According to r2SCAN+rVV10, cobalt-doped wurtzite ZnO (4.17% of cation sites) (stress-free, one quasi-random Zn46Co2O48 cell, uniform polarization reversal through the layered hexagonal structure) (remark: not checked against measurements; a structure has almost no gap, so the k-mesh may be too coarse) has a transition-state energy for polarization switching, relative to the initial polar state of 107.9 meV per formula unit and an energy of the switched state relative to the initial state, with the dopant sites unchanged of 0.0 meV per formula unit.

At the HSE06 on r2SCAN+rVV10 geometries level, polar orthorhombic (Pca21) ZrO₂ with Al on 6.25% of the cation sites and H on 3.12% of the anion sites (stress-free, one quasi-random Zr30Al2O62H2 cell, uniform polarization reversal through the tetragonal structure) (remark: not checked against measurements) shows a transition-state energy for polarization switching, relative to the initial polar state of 40.2 meV per formula unit.

At the DFT-LDA level, polar orthorhombic (Pca21) HfO2 with In on 6.25% of the cation sites and compensating vacancies on 1.56% of the O sites ((111) film at +2% biaxial strain, one quasi-random Hf30In2O63 cell, uniform polarization reversal with the polar and spacer layers swapping roles) (remark: not checked against measurements; the band's highest image may be no saddle; another path to the same state is lower) shows a transition-state energy for polarization switching, relative to the initial polar state of 100.1 meV per formula unit.

At the DFT (PBEsol) level, indium-doped wurtzite GaN (16.7% of cation sites) ((0001) film at 0% biaxial strain, one quasi-random Ga40In8N48 cell, uniform polarization reversal through the layered hexagonal structure) (remark: not checked against measurements) shows a transition-state energy for polarization switching, relative to the initial polar state of 527.1 meV per formula unit, an energy of the switched state relative to the initial state, with the dopant sites unchanged of 0.1 meV per formula unit and a half the switched polarization along c of 128.6 μC/cm2.

At the r2SCAN+rVV10 level, Li and Si co-doped wurtzite AlN (8.33% and 16.7% of cation sites, respectively) (stress-free, one quasi-random Al36Si8Li4N48 cell, lowest unconstrained path found for polarization reversal in 48 formula units) (remark: not checked against measurements) shows a transition-state energy for polarization switching, relative to the initial polar state of 92.2 meV per formula unit.

At the r2SCAN meta-GGA level, cadmium-doped wurtzite ZnO (8.33% of cation sites) ((0001) film at -3% biaxial strain, one quasi-random Zn44Cd4O48 cell, lowest unconstrained path found for polarization reversal in 48 formula units) (remark: not checked against measurements) shows a transition-state energy for polarization switching, relative to the initial polar state of 68.6 meV per formula unit.

At the r2SCAN+rVV10 level, polar orthorhombic (Pca21) Hf₀.₅Zr₀.₅O₂ with Ti on 12.5% of the cation sites ((111) film at 0% biaxial strain, one quasi-random Hf14Zr14Ti4O64 cell, lowest unconstrained path found for polarization reversal in 32 formula units) (remark: not checked against measurements; may be too low) shows a transition-state energy for polarization switching, relative to the initial polar state of 31.9 meV per formula unit.

At the r2SCAN+rVV10 level, Zn and Zr co-doped wurtzite AlN (8.33% and 8.33% of cation sites, respectively) ((0001) film at +1% biaxial strain, one quasi-random Al40Zn4Zr4N48 cell, uniform polarization reversal through the layered hexagonal structure) (remark: not checked against measurements) shows a transition-state energy for polarization switching, relative to the initial polar state of 292.0 meV per formula unit, an energy of the switched state relative to the initial state, with the dopant sites unchanged of -0.3 meV per formula unit and a half the switched polarization along c of 120.0 μC/cm2.

At the r2SCAN meta-GGA level, ZrO₂ (polar orthorhombic Pca2₁) doped with Zn on 3.12% of the cation sublattice and charge-balanced by vacancies on 1.56% of O sites ((111) film at -2% biaxial strain, one quasi-random Zr31ZnO63 cell, uniform polarization reversal through the tetragonal structure) (remark: not checked against measurements) shows a transition-state energy for polarization switching, relative to the initial polar state of 24.5 meV per formula unit, an energy of the switched state relative to the initial state, with the dopant sites unchanged of 9.4 meV per formula unit and a half the switched polarization along c of 50.1 μC/cm2.

According to r2SCAN meta-GGA, polar orthorhombic (Pca21) Hf0.75Zr0.25O2 with Ga on 6.25% of the cation sites and compensating vacancies on 1.56% of the O sites (stress-free, one quasi-random Hf23Zr7Ga2O63 cell, lowest unconstrained path found for polarization reversal in 32 formula units) (remark: not checked against measurements; the saddle is unconfirmed) has a transition-state energy for polarization switching, relative to the initial polar state of 30.3 meV per formula unit.

According to r2SCAN+rVV10, Hf₀.₅Zr₀.₅O₂ (polar orthorhombic Pca2₁) doped with Be on 3.12% of the cation sublattice and charge-balanced by vacancies on 1.56% of O sites ((001) film at +2% biaxial strain, one quasi-random Zr16Hf15BeO63 cell, lowest unconstrained path found for polarization reversal in 32 formula units) (remark: not checked against measurements; the path passes a structure below both polar states) has a transition-state energy for polarization switching, relative to the initial polar state of 15.2 meV per formula unit.

At the DFT (PBEsol) level, polar orthorhombic (Pca21) HfO2 with Mg on 3.12% of the cation sites and W on 3.12% of the cation sites (stress-free, one quasi-random Hf30MgWO64 cell, lowest unconstrained path found for polarization reversal in 32 formula units) (remark: not checked against measurements) shows a transition-state energy for polarization switching, relative to the initial polar state of 56.0 meV per formula unit.

At the HSE06 on r2SCAN+rVV10 geometries level, La,P-codoped polar orthorhombic HfO₂ (Pca2₁) with 3.12% La and 3.12% P on the cation sites (stress-free, one quasi-random Hf30LaPO64 cell, uniform polarization reversal with the polar and spacer layers swapping roles) (remark: not checked against measurements; may be too low, as this method's own top may lie elsewhere; another path to the same state is lower) shows a transition-state energy for polarization switching, relative to the initial polar state of 40.8 meV per formula unit.

At the r2SCAN+rVV10 level, polar Pca2₁ orthorhombic Hf₀.₅Zr₀.₅O₂ ((101) film at 0% biaxial strain, one quasi-random Hf16Zr16O64 cell, uniform polarization reversal with the polar and spacer layers swapping roles) (remark: not checked against measurements; another path to the same state is lower) shows a transition-state energy for polarization switching, relative to the initial polar state of 76.2 meV per formula unit.

According to r2SCAN meta-GGA, polar orthorhombic Hf₀.₅Zr₀.₅O₂ (Pca2₁) with N on 3.12% of anion sites, charge-compensated by vacancies on 1.56% of O sites ((111) film at +2% biaxial strain, one quasi-random Hf16Zr16O61N2 cell, uniform polarization reversal with oxygen crossing the cation planes, through Pbcm) (remark: not checked against measurements) has a transition-state energy for polarization switching, relative to the initial polar state of 186.2 meV per formula unit, an energy of the switched state relative to the initial state, with the dopant sites unchanged of 11.8 meV per formula unit and a half the switched polarization along c of 71.9 μC/cm2.

At the DFT (PBEsol) level, charge-compensated Al/Gd co-doped polar orthorhombic HfO₂ (Pca2_1) with Al on 6.25% and Gd on 6.25% of cation sites and vacancies on 3.12% of O sites (stress-free, one quasi-random Hf28Al2Gd2O62 cell, uniform polarization reversal with the polar and spacer layers swapping roles) (remark: not checked against measurements; the polar phase is strongly distorted) shows a transition-state energy for polarization switching, relative to the initial polar state of 34.3 meV per formula unit, an energy of the switched state relative to the initial state, with the dopant sites unchanged of 26.9 meV per formula unit and a half the switched polarization along c of 34.0 μC/cm2.

According to r2SCAN meta-GGA, wurtzite AlN doped with Hf (6.25% of cation sites), charge-compensated by cation vacancies (2.08% of cation sites) ((0001) film at -2% biaxial strain, one quasi-random Al44Hf3N48 cell, lowest unconstrained path found for polarization reversal in 48 formula units) (remark: not checked against measurements) has a transition-state energy for polarization switching, relative to the initial polar state of 79.1 meV per formula unit.

According to DFT-LDA, anion-substituted WZ GaN ([P] = 4.17% of anions) (stress-free, Ga48P2N46 cell, uniform polarization reversal through the layered hexagonal structure) (remark: not checked against measurements) has a transition-state energy for polarization switching, relative to the initial polar state of 505.2 meV per formula unit, an energy of the switched state relative to the initial state, with the dopant sites unchanged of 0.0 meV per formula unit and a half the switched polarization along c of 134.0 μC/cm2.

According to r2SCAN+rVV10, HfO₂ (polar orthorhombic Pca2₁) doped with Gd on 12.5% of the cation sublattice and charge-balanced by vacancies on 3.12% of O sites ((111) film at +2% biaxial strain, one quasi-random Hf28Gd4O62 cell, uniform polarization reversal with oxygen crossing the cation planes, through Pbcm) (remark: not checked against measurements) has a transition-state energy for polarization switching, relative to the initial polar state of 191.1 meV per formula unit, an energy of the switched state relative to the initial state, with the dopant sites unchanged of 24.5 meV per formula unit, a half the switched polarization along c of 72.4 μC/cm2 and an out-of-plane spontaneous polarization of 41.0 μC/cm2.

At the r2SCAN meta-GGA level, w-AlN with 6.25% O on the anion sublattice and 2.08% compensating vacancies on the cation sublattice ((0001) film at 0% biaxial strain, Al47N45O3 cell, uniform polarization reversal through the layered hexagonal structure) (remark: not checked against measurements) shows a transition-state energy for polarization switching, relative to the initial polar state of 409.4 meV per formula unit and an energy of the switched state relative to the initial state, with the dopant sites unchanged of 0.0 meV per formula unit.

According to DFT-LDA, wurtzite ZnO with Na on 8.33% of the cation sites and compensating vacancies on 4.17% of the O sites (stress-free, one quasi-random Zn44Na4O46 cell, lowest unconstrained path found for polarization reversal in 48 formula units) (remark: not checked against measurements) has a transition-state energy for polarization switching, relative to the initial polar state of 50.4 meV per formula unit.

At the r2SCAN+rVV10 level, Ca,W-codoped polar orthorhombic Hf₀.₅Zr₀.₅O₂ (Pca2₁) with 3.12% Ca and 3.12% W on the cation sites (stress-free, one quasi-random Hf15Zr15CaWO64 cell, uniform polarization reversal through the tetragonal structure) (remark: not checked against measurements) shows a transition-state energy for polarization switching, relative to the initial polar state of 46.6 meV per formula unit, an energy of the switched state relative to the initial state, with the dopant sites unchanged of -2.3 meV per formula unit and a half the switched polarization along c of 53.1 μC/cm2.

At the DFT-LDA level, wurtzite ZnO doped with In (8.33% of cation sites), charge-compensated by cation vacancies (4.17% of cation sites) (stress-free, one quasi-random Zn42In4O48 cell, uniform polarization reversal through the layered hexagonal structure) (remark: not checked against measurements) shows a transition-state energy for polarization switching, relative to the initial polar state of 81.6 meV per formula unit, an energy of the switched state relative to the initial state, with the dopant sites unchanged of -4.5 meV per formula unit and a half the switched polarization along c of 80.4 μC/cm2.

According to DFT-LDA, w-Al₀.₇₅Sc₀.₂₅N with 6.25% O on the anion sublattice and 2.08% compensating vacancies on the cation sublattice ((0001) film at +1% biaxial strain, one quasi-random Al35Sc12N45O3 cell, uniform polarization reversal through the layered hexagonal structure) (remark: not checked against measurements) has a transition-state energy for polarization switching, relative to the initial polar state of 176.0 meV per formula unit and an energy of the switched state relative to the initial state, with the dopant sites unchanged of 8.9 meV per formula unit.

According to r2SCAN+rVV10, HfO₂ (polar orthorhombic Pca2₁) doped with Sc on 6.25% of the cation sublattice and charge-balanced by vacancies on 1.56% of O sites ((001) film at 0% biaxial strain, one quasi-random Hf30Sc2O63 cell, uniform polarization reversal through the tetragonal structure) (remark: not checked against measurements) has a transition-state energy for polarization switching, relative to the initial polar state of 70.4 meV per formula unit, an energy of the switched state relative to the initial state, with the dopant sites unchanged of 5.8 meV per formula unit and a half the switched polarization along c of 50.3 μC/cm2.

According to r2SCAN+rVV10, ZrO₂ (polar orthorhombic Pca2₁) doped with In on 6.25% of the cation sublattice and charge-balanced by vacancies on 1.56% of O sites ((001) film at +2% biaxial strain, one quasi-random Zr30In2O63 cell, uniform polarization reversal with oxygen crossing the cation planes, through Pbcm) (remark: not checked against measurements) has a transition-state energy for polarization switching, relative to the initial polar state of 151.6 meV per formula unit, an energy of the switched state relative to the initial state, with the dopant sites unchanged of 11.7 meV per formula unit and a half the switched polarization along c of 69.9 μC/cm2.

At the HSE06 on r2SCAN+rVV10 geometries level, HfO₂ (polar orthorhombic Pca2₁) doped with Gd on 6.25% of the cation sublattice and charge-balanced by vacancies on 1.56% of O sites ((111) film at +3% biaxial strain, one quasi-random Hf30Gd2O63 cell, lowest unconstrained path found for polarization reversal in 32 formula units) (remark: not checked against measurements) shows a transition-state energy for polarization switching, relative to the initial polar state of 24.5 meV per formula unit.

According to DFT (PBEsol), Zn and Ti co-doped wurtzite AlN (16.7% and 16.7% of cation sites, respectively) ((0001) film at -2% biaxial strain, one quasi-random Al32Zn8Ti8N48 cell, uniform polarization reversal through the layered hexagonal structure) (remark: not checked against measurements) has a transition-state energy for polarization switching, relative to the initial polar state of 443.2 meV per formula unit, an energy of the switched state relative to the initial state, with the dopant sites unchanged of -2.0 meV per formula unit and a half the switched polarization along c of 138.3 μC/cm2.

According to r2SCAN+rVV10, polar orthorhombic (Pca21) Hf0.5Zr0.5O2 with Sc on 3.12% of the cation sites and P on 3.12% of the cation sites (stress-free, one quasi-random Hf15Zr15ScPO64 cell, uniform polarization reversal with oxygen crossing the cation planes, through Pbcm) (remark: not checked against measurements) has a transition-state energy for polarization switching, relative to the initial polar state of 152.3 meV per formula unit, an energy of the switched state relative to the initial state, with the dopant sites unchanged of 2.7 meV per formula unit and a half the switched polarization along c of 74.3 μC/cm2.

According to HSE06 on r2SCAN+rVV10 geometries, polar orthorhombic (Pca21) Hf0.75Zr0.25O2 with La on 6.25% of the cation sites and compensating vacancies on 1.56% of the O sites (stress-free, one quasi-random Hf23Zr7La2O63 cell, uniform polarization reversal through the tetragonal structure) (remark: not checked against measurements; the tetragonal structure is distorted) has a transition-state energy for polarization switching, relative to the initial polar state of 51.5 meV per formula unit.

According to r2SCAN meta-GGA, Ba,Nb-codoped polar orthorhombic HfO₂ (Pca2₁) with 6.25% Ba and 12.5% Nb on the cation sites (stress-free, one quasi-random Hf26Nb4Ba2O64 cell, lowest unconstrained path found for polarization reversal in 32 formula units) (remark: not checked against measurements; the saddle is unconfirmed) has a transition-state energy for polarization switching, relative to the initial polar state of 12.3 meV per formula unit.

According to r2SCAN+rVV10, Mg and Ta co-doped wurtzite GaN (8.33% and 4.17% of cation sites, respectively) (stress-free, one quasi-random Ga42Mg4Ta2N48 cell, uniform polarization reversal through the layered hexagonal structure) (remark: not checked against measurements) has a transition-state energy for polarization switching, relative to the initial polar state of 391.1 meV per formula unit, an energy of the switched state relative to the initial state, with the dopant sites unchanged of 3.3 meV per formula unit and a half the switched polarization along c of 130.8 μC/cm2.